Calculated properties

r²SCAN with HSE06 band edges run on wurtzite GaN (P63mc), H on N's site (remark: the host's gap may be too narrow) finished: trap level Et − Ev (+2/0) = 2.17 eV, trap depth Ec − Et (+2/0) = 1.04 eV
GGA-PBEsol run on pristine Mo(110), band of the in-plane vibration of H bonded to three Mo (mixed with the up-and-down vibration of H bonded to three Mo; 2 modes per cell) at the reacting site after the step NH3 → NH2* + H* (NH3 dissociates at a bond to H), in-plane cell area of 1.1 nm² (remark: such values missed their lab check in r2SCAN+rVV10; the product may have lower forms) finished: intensity-weighted ⟨ν̃_harm⟩ = 817 cm^-1
r²SCAN+rVV10 run on polar orthorhombic (Pca21) ZrO2 with Al on 9.38% of the cation sites and V on 9.38% of the cation sites, stress-free, one quasi-random Zr26Al3V3O64 cell (remark: not checked against measurements; the polar phase is strongly distorted; uncertain, as one strain is very soft) finished: K_VRH = 165 GPa, arithmetic mean of the Voigt and Reuss shear moduli = 69 GPa
ωB97M(2)//PBE0-D3(BJ) run on the gas-phase reaction Pb(OEt)4 → Pb(OH)(OEt)3 + C2H4 (remark: not checked against measurements) finished: enthalpy change of the reaction at 298 K = 61.1 kJ/mol
r²SCAN on HSE06 geometries run on c-silicon, titanium interstitial defect, charge +2, spin 1, about C3v symmetry, nucleus: Si with 4 Si at 2.36 to 2.47 Å and 1 Ti at 2.74 Å, 2.74 Å from the atom with the most spin, mean of 3 alike finished: integrated spin magnetization in the atom's Voronoi volume = 0.059 electrons
B3LYP-D4/C-PCM with no outer waters run on [Ti(C6H4O2)(OH)2(H2O)2] dissolved in water, distorted octahedral, singlet, ligand bound by 2 phenolic O; ligand, in any protonation state: catecholate finished: harmonic wavenumber of the highest-frequency mode = 3831 cm^-1
rev-vdW-DF2 run on the reaction Mo(HCl)(NH2)* → Mo(NH2)* + HCl* on Mo/N-terminated β-Mo2N(001) (remark: this method missed its lab check; only an estimate, as no saddle converged; further bonds break past the saddle) finished: barrier height from the adsorbed reactant to the transition state = 0.37 eV
r²SCAN-D4//PBE0-D3(BJ) run on gas-phase reaction SnH3(NHtBu) → SnH3 + NHtBu (remark: not checked against measurements) finished: bond-breaking enthalpy at 298 K = 257.4 kJ/mol
binary-encounter-Bethe (BEB) theory on Hartree-Fock orbitals with an ωB97M-V threshold run on gaseous OF2, name: oxygen difluoride finished: total electron ionization (EI) cross-section maximum = 3.55 Å²
a collision-limit estimate on r²SCAN-D4//PBE0-D3(BJ) run on the gas-phase reaction RhF3 → RhF2 + F (remark: not checked against measurements) finished: log10(k∞,max/s⁻¹) at 200 °C = -17.1, log10(k∞,max/s⁻¹) at 300 °C = -11.4, log10(k∞,max/s⁻¹) at 400 °C = -7.4
harmonic transition-state theory on optB88-vdW//rev-vdW-DF2 run on cleavage of SiH3SiHSiH3* into SiH3SiH* and SiH3* on PtSi(011) terminated by Si (axis convention b < a < c) (remark: the same calculation in rev-vdW-DF2 missed its lab check on barriers; an earlier saddle may be higher) finished: log10 of the forward rate constant in s⁻¹ at 200 °C = 4.0, log10 of the forward rate constant in s⁻¹ at 300 °C = 5.4, log10 of the forward rate constant in s⁻¹ at 400 °C = 6.4, log10(k_rev/s⁻¹) at 300 °C, per site at unit coverages = 2.4
B2GP-PLYP-D3(BJ)//ωB97X-D3(BJ) run on gas-phase dissociative ionization e⁻ + Ni(CO)2(NCMe) → Ni(CO)2⁺ + MeCN + 2 e⁻, NCMe: acetonitrile (remark: not checked against measurements; the double hybrid and the other functionals disagree) finished: 0 K thermochemical limit for the reaction = 10.34 eV
r²SCAN run on monoclinic HZO (HfZrO4) (Pc, #7), aluminum substitutional on hafnium paired with a nitrogen substitutional on oxygen, alloy with ordered site occupancies, energetically preferred defect structure taken separately for each charge (remark: not checked against measurements) finished: trap level Et − Ev (+3/+1) = 1.23 eV, pressure coefficient of the (+3/+1) transition level relative to the valence band maximum = -2 meV/GPa, shift per unit pressure of the (+3/+1) trap depth measured from the conduction band edge, EC − ET = 15 meV/GPa
RPBE//rev-vdW-DF2 run on Langmuir–Hinshelwood step NH3* + F* → NH2* + HF* on the Si termination of RhSi(011) (structure type MnP, lattice constants b < a < c) (remark: the saddle is mainly another motion than the bond's breaking; the top lies below the separated reactants or products) finished: energy barrier measured from the isolated adsorbed reactants = 1.32 eV
HSE run on Re_Mo–H_ad complex in free-standing monolayer 2H-MoTe2 (remark: the same atoms are lower as another defect; a hybrid suits the metal reservoir poorly; not checked against measurements) finished: formation energy when neutral (from hcp Re, H2 gas and bcc Mo) = 2.68 eV
r²SCAN-D4//ωB97X-D3(BJ) run on gas-phase oxidative addition RhCp + HI → RhHCpI (remark: the same calculation in ωB97M-V missed its lab check on transition metals' reaction enthalpies) finished: ΔH of reaction at 298 K = -265.7 kJ/mol
HSE run on regular Si atom (as a self-trapping site) near the interface of monoclinic HfO2(001) on amorphous SiO2, distance to interface 1 = 0.6 Å, in a-SiO2, O coordination number 4 (remark: one site in one model; includes a wider rearrangement of the stack; this method missed its lab check; includes rebonding) finished: mass-weighted displacement ΔQ between charge states 0 and -2 = 16.6 amu^½ Å
rev-vdW-DF2 run on solid ZrBr4, molecular crystal, space group Pa-3, 8 formula units per primitive cell, hypothetical packing copied from the Ti analogue (remark: this method missed its lab check on differences between like compounds; melting and decomposition are ignored; may be wrong, to judge by measurements; the real compound may be bridged, and far less volatile; this functional's sublimation energies depend on the pseudopotentials) finished: log10 vapour pressure (Pa) at -50 °C = -0.2, log10 vapour pressure (Pa) at 0 °C = 2.3, log10 vapour pressure (Pa) at 25 °C = 3.2, log10 vapour pressure (Pa) at 50 °C = 4.0, temperature at which the vapour pressure of the solid reaches 1 Torr = 269 K
rev-vdW-DF2//r²SCAN+rVV10 run on a-Al2O3 slab with 7.2 surface OH per nm², reaction Mo(cht)(CO)3 → Mo(cht)(CO)2* + CO (Mo(cht)(CO)3 = tricarbonyl(cycloheptatriene)molybdenum) at a full inhibitor layer of acetic acid (bound by AcOH + OH* → C2H3O2* + H2O; 5.4 per nm²), less one molecule per cell,, A = 1.11 nm² per cell (remark: not checked against measurements; a spectator ligand has slipped on or left its metal; one patch of a glass that a learned potential made; the reference layer relaxed to a lower form; the slab has a lower form) finished: transition-state energy relative to the separated reactants = 2.14 eV, ΔE‡ (from the adsorbed state) = 2.87 eV, TS energy on the inhibited surface relative to that on the uninhibited surface, each at its best site = 1.71 eV, E(adsorbed products) − E(separated reactants) = 2.11 eV, overall energy change of reaction from isolated reactants to isolated products = 1.95 eV
r²SCAN run on a-InGaZnO4 model prepared by cooling at 3 K/ps, In atom (neighbours O at 2.12, 2.12, 2.16, 2.16, 2.18 and 2.57 Å; nearest metal Ga at 2.86 Å; 4.51 Å from the defect) at an O vacancy (charge +1; the missing O was bonded to 1 In, 1 Ga and 2 Zn; nearest metals Ga at 1.9 Å, Zn at 2.0 Å, Zn at 2.3 Å, In at 2.5 Å and Zn at 3.0 Å) (remark: a learned potential made the glass; this form is never the stable one in HSE06) finished: s contribution to the local spin moment in the PAW sphere = 0.003 electrons, p-projected spin density integrated over the atomic PAW sphere = 0.001 electrons, d contribution to the atomic spin moment inside the PAW sphere = 0.000 electrons
r²SCAN on r²SCAN+rVV10 geometries run on amorphous SiO2 with one OH group to six Si (modelled as Si36O75H6), reaction Si-OH + HCl → Si-Cl + H2O of one molecule with one Si-OH bond, at one 1.62 Å bond picked for a low product, with the attacked Si bonded to 4 O, and the leaving O to 1 H and 1 Si at an angle of 124° to the bond (remark: not checked against measurements; the glass is a bond-switching model) finished: encounter complex energy relative to the infinitely separated molecule and glass = -0.01 eV
ωB97M-V/SMD//B3LYP-D4 with 12 explicit outer waters run on solution-phase equilibrium H2PO4⁻ + [Cd(H2O)7]²⁺ ⇌ [Cd(H2PO4)(H2O)5]⁺ + 2 H2O (solvent: water), ligand, in any protonation state: phosphate (remark: this method missed its lab check; the method's mean absolute error on like measurements is 1.8 log units) finished: log K for binding at 25 °C = 2.0, ΔrG° at 25 °C = -11.5 kJ/mol
r²SCAN+rVV10 run on gaseous dichlorodioxomolybdenum (MoO2Cl2), Mo atom (bonded to 2 O and 2 Cl), isolated molecule finished: length of the Mo–O bond = 1.68 Å, length of the Mo–Cl bond = 2.25 Å
r²SCAN+rVV10 run on amorphous Ta2O5 with 4.7 OH per nm², reaction C5H7O2* + H2 → Hacac + H* at a full inhibitor layer of acetylacetone (enol) (bound by Hacac + OH* → C5H7O2* + H2O; 3.1 per nm²), 1.27 nm² cell (remark: this method missed its lab check on layers' densities and losses; one patch of a glass that a learned potential made; the slab has a lower form) finished: ΔE‡ (from the adsorbed state) = 1.13 eV, transition-state energy relative to the separated reactants = 1.03 eV, E(adsorbed products) − E(separated reactants) = 1.01 eV, overall energy change of reaction from isolated reactants to isolated products = 2.20 eV, E_des of the gaseous product = 1.20 eV